Simulation summary

* AuSbS2 (P4mm), sheet, 1 layer: LDA (remark: doubtful) vacuum work function 5.16 eV
* (111)-oriented bcc Nb surface, film thickness 6.6 Å: rev-vdW-DF2 vacuum work function 3.79 eV; vs measured: work function 4.36 eV (bcc, single crystal, (111) face)
* (11-20)-oriented CrP surface (No. 194), film thickness 9.1 Å: PBEsol (remark: doubtful) vacuum work function 4.69 eV
* (11-20)-oriented L11 CuPt surface, film thickness 8.2 Å: r²SCAN vacuum work function 4.90 eV
* (10-10)-oriented NiMnTe2 surface (No. 164), film thickness 10.4 Å: MS2 (remark: doubtful) vacuum work function 4.78 eV
* (001)-oriented pyrite-type SiP2 surface, film thickness 5.7 Å: optB88-vdW vacuum work function 4.80 eV
* Al2Mg, (11-20) film, ≈7-Å-thick layer, film plane {110} in the underlying cubic frame, outermost Al exchanged for In: PW91 vacuum work function 3.66 eV
* (001)-oriented rock-salt YbTe surface, film thickness 9.3 Å: PBEsol vacuum work function 3.00 eV
* (100)-oriented rutile VO2 surface (No. 136), film thickness 11.4 Å: BLYP (remark: doubtful) vacuum work function 5.68 eV; vs measured: VO2 (P21/c): work function 4.81 eV
* NiFeB2, (010) film, around 9 Å in thickness, indices relative to the ordered structure's axes, outermost Fe exchanged for Co: PBE vacuum work function 5.11 eV
* (101)-oriented Sn2Ru surface (No. 140), film thickness 6.4 Å: PBEsol vacuum work function 4.49 eV
* (100)-oriented MnLaAs surface (No. 129), film thickness 10.0 Å: LDA vacuum work function 2.92 eV
* (010)-oriented TaGeSi surface (No. 43), film thickness 10.9 Å: PBE vacuum work function 4.53 eV
* (110)-oriented TiHfN2 surface (No. 123), film thickness 4.3 Å: r²SCAN vacuum work function 2.67 eV
* (110)-oriented Si3Ge2C3 surface (No. 42), film thickness 7.1 Å: PBE vacuum work function 4.75 eV
* InAlBi2 (R-3m), (11-20) surface, 8.5 Å film: LDA vacuum work function 4.47 eV
* (110)-oriented ZnLi surface (No. 221), film thickness 10.7 Å: MS2 vacuum work function 3.60 eV
* (001)-oriented Cr2WSi6 surface (No. 21), film thickness 6.4 Å: r²SCAN (remark: doubtful) vacuum work function 4.29 eV
* (10-11)-oriented Cu4Ni surface (No. 166), film thickness 4.3 Å: PBE vacuum work function 4.64 eV
* (110)-oriented Ga2NbSc surface (No. 123), film thickness 10.2 Å: PBE vacuum work function 3.69 eV
* TaCr2 (P63/mmc), (10-10) surface, 4.2 Å film: r²SCAN (remark: doubtful) vacuum work function 4.41 eV
* TaB, (001) film, slab thickness of about 8 Å: PBEsol vacuum work function 3.74 eV
* (100)-oriented GeSi3 surface (No. 5), film thickness: 13.5 Å, termination: H: PBEsol vacuum work function 4.13 eV
* (001)-oriented B11 AgZr surface (No. 129), film thickness 19.6 Å: rev-vdW-DF2 vacuum work function 4.20 eV
* ScGeBiTe4, neutral Ge-on-Te antisite (next to 3 Bi and 3 Ge) in a sheet, 28-atom cell: LAK (remark: doubtful) vacuum work function 6.03 eV
* (100)-oriented Au5Mn2 surface (No. 12), film thickness 9.0 Å: LDA vacuum work function 4.88 eV
* (100)-oriented MnVC surface (No. 119), film thickness 3.9 Å: PW91 (remark: doubtful) vacuum work function 4.28 eV
* (001)-oriented Al4Ga surface (No. 12), film thickness 12.1 Å: PBEsol vacuum work function 4.13 eV
* SrPtAs (P63/mmc), (11-20) surface, 4.3 Å film: r²SCAN vacuum work function 3.59 eV
* (100)-oriented TiYSi surface (No. 129), film thickness 10.1 Å: PBE vacuum work function 3.52 eV
* ZrTaC2 (R-3m), (11-20) surface, 6.4 Å film: PBE vacuum work function 3.70 eV
* SnBi, (100) film, about 9 Å thick, with In for the outermost Sn: PBE vacuum work function 4.11 eV